When a substitutional platinum impurity at the phosphorus site (PtP) in molybdenum phosphide (MoP) [No. 187] (chemical potentials bounded by the elemental phases or spontaneous vacancy formation, competing compounds not considered) is calculated with RPBE on r²SCAN geometries (remark: not checked against measurements), the solution energy of Pt under Mo-rich conditions, relative to bulk Pt is 1.57 eV and the solution energy of Pt under P-rich conditions, relative to bulk Pt is 2.83 eV.